| Formula | Symmetry | Case | Theory | Electron affinity [eV] | experiment |
|---|---|---|---|---|---|
| orthorhombic gallium orthoarsenate(110) slab | C222₁ | 10.0 Å thick | PBEsol+D3(BJ) | 4.84 | - |
| KCrS2 | P-3m1 | (10-10) surface, 9.3 Å film | HSE | 3.17 | - |
| monoclinic CaV₃O₈(110) slab | C2/m | 4.7 Å thick | vdW-DF2 | 5.92 | - |
| trigonal Cd₆S₂Se₃Te(10-10) slab | P31m | 6.4 Å thick | HSE12s | 3.62 | - |
| cubic platinum(IV) sulfide(001) slab | Fd-3m | 10.0 Å thick | LDA | 5.54 | - |
| monoclinic Sr₂LuBiO₆(010) slab | P2₁/c | 5.9 Å thick | r²SCAN | 3.63 | - |
| CaZrO3 | Cmcm | (010) surface, 10.3 Å film | HISS | 1.08 | - |
| monoclinic Rb₂ZnAsH(010) slab | P2₁/m | 8.4 Å thick | r²SCAN+SOC | 1.11 | - |
| Mg2CdZnO4 | Cm | (010) surface, 8.3 Å film | GGA-PBEsol | 4.06 | - |
| monoclinic Sc₄N₂Se₃(010) slab | C2/m | 3.7 Å thick | HSE | 3.14 | - |
| calcium hydride iodide | - | Sr_Ca center in a sheet, 25% Sr-doped | r²SCAN | 2.53 | - |
| tetragonal Cs₅AgBr₄(110) slab | I4/mmm | 14.5 Å thick | r²SCAN | 1.53 | - |
| BaCrO4 | I41/amd | (100) surface, 11.7 Å film | vdW-DF3-opt2 | 4.42 | - |
| triclinic Lu₄Hf₃O₁₂(100) slab | P-1 | 12.0 Å thick | r²SCAN | 1.69 | - |
| trigonal Sr₂CdO₃(11-20) slab | P-3m1 | 10.6 Å thick | r²SCAN | 1.80 | - |
| monoclinic ordered InP₀.₂₅As₀.₇₅(010) slab | Cm | 8.5 Å thick | HSE | 3.81 | - |
| tetragonal Rb₂MgCl₂I₂(100) slab | I4/mmm | 12.7 Å thick | WC | 2.22 | - |
| trigonal PbGeTeO₆(11-20) slab | P312 | 10.2 Å thick | r²SCAN+rVV10 | 4.58 | - |
| trigonal ordered In₀.₅Al₀.₅As₀.₂₅Sb₀.₇₅(11-20) slab | P3m1 | 4.4 Å thick | r²SCAN | 3.67 | - |
| trigonal TlCoBiCl₆(11-20) slab | P312 | 10.0 Å thick | GGA-PBEsol | 5.48 | - |
| LiCaSb | Pnma | (001) surface, 8.2 Å film | r²SCAN | 1.75 | - |
| tetragonal zinc(II) selenide(100) slab | P4₂/mnm | 10.3 Å thick | LDA | 4.08 | ZnSe (F-43m): electron affinity 4.09 eV (approximate value) |
| tetragonal Ba₂AgSbO₆(100) slab | I4/m | 5.6 Å thick | HSE | 4.82 | - |
| PbPo | Fm-3m | (001) surface, 16.4 Å film | LAK | 3.85 | - |